{"formula": "triclinic Ag1 Re3 Se5", "sg": "P-1, no. 2", "xc": "r²SCAN+rVV10", "calculated VBM–CBM gap [eV]": 0.40}
{"formula": "monoclinic Br4 Na1 Y1", "sg": "P2/m, no. 10", "xc": "PBE", "calculated VBM–CBM gap [eV]": 3.38}
{"formula": "RbK2Br3", "sg": "I4/mmm", "xc": "HSE06", "calculated VBM–CBM gap [eV]": 5.61}
{"formula": "trigonal Cl7 Ge1 Lu1", "sg": "P-3, no. 147", "xc": "DD-RSH-CAM with spin-orbit coupling", "calculated VBM–CBM gap [eV]": 9.09}
{"formula": "cubic Cl1 Mo1 S1", "sg": "F-43m, no. 216", "xc": "HSE06+D3", "calculated VBM–CBM gap [eV]": 1.91}
{"formula": "SnGeSe2", "sg": "Pmn21", "xc": "HSE06", "calculated VBM–CBM gap [eV]": 0.96}
{"formula": "trigonal Cl6 Hf1 K2", "sg": "P321, no. 150", "xc": "r2SCAN", "calculated VBM–CBM gap [eV]": 4.76}
{"formula": "GdScWO6", "sg": "P21", "xc": "r²SCAN+U", "calculated VBM–CBM gap [eV]": 3.64}